Computed values

Task: estimate the r2SCAN result for NdNaS<sub>2</sub> (space group R-3m) (T/K = 300).
Answer: lattice thermal conductivity 3.3 W/(m K), isotopically pure lattice thermal conductivity 3.4 W/(m K), lattice thermal conductivity in 100 nm grains 2.4 W/(m K), lattice thermal diffusivity 2.1 mm²/s, isochoric heat capacity 1.59 MJ/(m³ K) and heat capacity weighted anharmonic linewidth percent of frequency 2.7

Q: What does r2SCAN give for Y<sub>2</sub>SrSi<sub>3</sub>O<sub>10</sub> (space group P-1)?
A: The electronic permittivity is 3.04, the ionic permittivity is 6.72, the refractive index is 1.74, the birefringence is 0.023, the reflectance below the gap is 0.074 and the electronic polarisability is 19.9 Å³ per formula unit.

Q: What does r2SCAN with spin–orbit coupling give for free holes in SnZnCuAgTe<sub>4</sub> (space group I-4) (remark: The undoped crystal's own electrons and holes change the coefficient by 10 μV/K or more up to 10²⁰ per cm³ at 300 K, up to 10²⁰ at 600 K and up to 10²⁰ at 900 K, and the second set's often at heavier doping and lower temperature too. Those values, of which some even have their sign reversed, hang on the overlap, and on giving electrons and holes the same relaxation time. r2SCAN can close a real gap. HSE06 gives these bands a gap of 0.24 eV)?
A: The highest power factor over relaxation time (300 K) is 4.5 ×10¹⁰ W/(m K² s), the highest power factor over relaxation time (600 K) is 18 ×10¹⁰ W/(m K² s) and the highest power factor over relaxation time (900 K) is 38 ×10¹⁰ W/(m K² s).

Task: estimate the r2SCAN+rVV10 result for orthorhombic SiP<sub>2</sub> (space group Pnma) (T/K = 600).
Answer: lattice thermal conductivity (a) 7.3 W/(m K), lattice thermal conductivity (b) 42 W/(m K) and lattice thermal conductivity (c) 1.7 W/(m K)